Simulation summary

crystal  symmetry  case  method  remark  result
CSi5  R32  +1% biaxial strain in the (0001) plane  DFT (PBEsol)  -  elastic strain energy 2.777 meV per atom; average in-plane stress (tensile positive) 2.762 GPa
NiPtAg12  P-1  -  r2SCAN+rVV10  -  DOS within ~0.4 eV of EF 0.414 states/eV per atom
OsCl₂F₆  R-3  -  r2SCAN+D3(BJ)  doubtful  c lattice constant 9.402 Å
L12 ScIr₃  Pm-3m  -  DFT (r2SCAN)  -  calculated density 17.16 g/cm3; ⟨dNN⟩ 2.771 Å; cell length a 3.918 Å; average of the 12 shortest interatomic distances from the Sc site 2.771 Å
Sn2ZnSSe2  Cmc21  -  DFT (PBEsol)  -  volume per atom 25 Å^3/atom
ZrSe₃ (zirconium triselenide)  Cmcm  -  mBEEF  doubtful: it includes the strain energy of another functional's geometry  formation enthalpy -1.1 eV per atom
β-NiMn  -  -2% [001] uniaxial strain  v2-sregTM  -  DOS within ~0.2 eV of EF 0.693 states/eV per atom; mean Fermi velocity ⟨vF⟩ 3.341 10⁵ m/s; spin polarisation near the Fermi level -59.98 %; maximum local spin moment 3.532 μ_B
WMoRuCu  Pmm2  at 2.5 GPa  DFT (LDA)  -  DOS within ~0.2 eV of EF 0.745 states/eV per atom; mean Fermi velocity ⟨vF⟩ 3.976 10⁵ m/s
Ti₂MoGe₂Si₄  C222  biaxial ε∥ = +0.75%, (100) plane  PET-OMAD-S (machine-learned potential)  -  elastic strain energy 1.606 meV per atom; average in-plane stress (tensile positive) 2.467 GPa
Ga₇P₂As₃Sb₂  Cm  at 1 GPa  hybrid DFT (HSE06)  -  lowest photon energy hν with α ≥ 10 μm⁻¹ 2.467 eV; 589 nm reflectivity 34.41 %; optical constant n at 589 nm 3.825; extinction coefficient κ (λ = 589 nm) 0.221; optical constant n at 193 nm 1.504; extinction coefficient κ (λ = 193 nm) 2.870
MnIrCoAl  P4/nmm  -  PET-OMat-S (machine-learned potential)  -  shear modulus (VRH average) 81.91 GPa; E_VRH 216.0 GPa; C11 338.7 GPa; C12 99.01 GPa; C13 161.7 GPa; C33 261.3 GPa
Ta₄MoRuC₂N₄  Cm  biaxial ε∥ = +1%, (001) plane  MACE-MPA-0 (machine-learned potential)  doubtful: it relaxed to a cell whose proportions differ from the given one's by over 8%  volume per atom 11 Å^3/atom
Ti₃Co₂Si₃  Cmcm  -  WC  -  DOS within ~0.4 eV of EF 0.796 states/eV per atom
KAlTe₂  C2/c  -  hybrid DFT (HSE06)  -  formation enthalpy -0.9 eV per atom
Sc₄SiPS₂  Cmme  -  PET-OMat-S (machine-learned potential)  -  formation enthalpy -1.5 eV per atom
K₂HgSnS₄  C2  -  M08-HX  -  computed direct gap Eg,dir 5.173 eV
Co₈Pt  I4/mmm  -  hybrid DFT (HSE06)  doubtful: the cells may differ in a second way, such as a distortion that only some of them made, so their differences needn't come from the stated change  volume per atom 12 Å^3/atom
La2RhIn4Si2  I4/mmm  -  MACE-MPA-0 (machine-learned potential)  -  C44 35.58 GPa; Poisson's ratio from the Hill-averaged bulk and shear moduli 0.266; longitudinal acoustic velocity (polycrystalline average) 4.114 km s⁻¹; transverse wave speed cT in a polycrystalline solid 2.321 km s⁻¹; Debye temperature from elastic constants 266.1 K
PbTi₂SnO₆  Amm2  -1% [100] uniaxial strain  hybrid DFT (HSE06)  -  cell length a 3.760 Å; length of lattice vector b 7.594 Å; c lattice constant 9.523 Å; calculated density 6.321 g/cm3; ⟨dNN⟩ 1.956 Å; minimum first-shell distance around Pb 2.539 Å
Nb₂Cu₃Ir  P6₃/mmc  -  DFT (PBEsol)  -  volume per atom 14 Å^3/atom
Ti₅CoSi₂  P-4m2  -  LAK  doubtful: it includes the strain energy of another functional's geometry  formation enthalpy -0.3 eV per atom
post-perovskite CaPtO₃  -  strained +1.5% in shear between [100] and [010]  DFT (r2SCAN)  -  elastic strain energy 0.757 meV per atom; shear stress 1.409 GPa
Ca₈Pt  Fm-3m  fixed Ca₈Co cell  DFT (r2SCAN)  -  computed bandgap 0.0 eV
Ag₂CoI₄  P-42m  parallel (FM) spin order  hybrid DFT (HSE06)  -  computed bandgap 2.6 eV
LiIr₂AgO₆  R3  -  MACE-MPA-0 (machine-learned potential)  -  volume per atom 11 Å^3/atom
W4Ge3Si5  Cm  +3.6% biaxial strain in the (010) plane  DFT (r2SCAN)  -  longest center-to-vertex distance in the Si coordination polyhedron 2.825 Å; εzz (z normal to the (010) plane) -1.177 %
Ir₅CoAl₄  P4/mmm  biaxial ε∥ = +1%, (001) plane  DFT (LDA)  -  DOS within ~0.2 eV of EF 0.558 states/eV per atom; spin polarisation near the Fermi level -58.31 %; maximum local spin moment 1.840 μ_B; elastic strain energy 2.440 meV per atom; average in-plane stress (tensile positive) 3.246 GPa
Sc₂FeCo₃  R-3m  -  DFT (LDA)  doubtful; without LO-TO splitting  highest optical phonon frequency at Γ 347 cm-1
HfMo2CrN4  P3m1  -  hybrid DFT (HSE06)  -  maximum local spin moment 2.737 μ_B
MgSn₂Sb₂  R-3m  fixed MgSn₂As₂ cell  hybrid DFT (HSE06)  -  computed bandgap 0.0 eV
RbNaPo  P4/nmm  -  vdW-DF-cx  -  computed bandgap 1.3 eV
ordered PbHf₀.₅Ti₀.₅O₃  Fm-3m  -  MACE-MPA-0+D3(BJ) (machine-learned potential)  -  formation enthalpy -2.6 eV per atom